Within DFT (PBE), Mg5B (space group P6/mmm) is found to have a computed energy band gap of 0.0 eV.
Within DFT (r2SCAN), ordered CrSe₀.₅S₀.₅ (space group C2, monoclinic) is found to have a computed energy band gap of 0.2 eV.
KAgH3 (space group Pm-3m) was studied in DFT (r2SCAN), where its computed energy band gap equals 0.0 eV.
MgIn2Te3I2 (space group P3m1) was studied in hybrid DFT (HSE06), where its computed energy band gap equals 1.3 eV.
RbPN₂ (space group Cmce, orthorhombic) was studied in hybrid DFT (HSE06), where its computed energy band gap equals 4.6 eV.
GaICl₄ (space group C2/c, monoclinic) was studied in hybrid DFT (HSE06), where its computed energy band gap equals 3.2 eV.
beta-zinc pyrophosphate (space group C2/m, monoclinic) was studied in DD-r²SCANH with spin-orbit coupling, where its computed energy band gap equals 7.9 eV.
Ba₂AsCl (space group R-3m, rhombohedral) was studied in G0W0 with spin-orbit coupling, where its computed energy band gap equals 2.1 eV.
Within hybrid DFT (HSE06), K₂PtAt₆ (space group I4/mmm, tetragonal) is found to have a computed energy band gap of 0.1 eV.
LiAuAs2I8 (space group P1) was studied in hybrid DFT (HSE06), where its computed energy band gap equals 2.8 eV.
Within hybrid DFT (HSE06), Zn₄TeO₇ (space group F-43m, cubic) is found to have a computed energy band gap of 1.6 eV.
Within r²SCAN+rVV10, ErOCl (space group R-3m, rhombohedral) (remark: 4f levels left out) is found to have a computed energy band gap of 4.9 eV.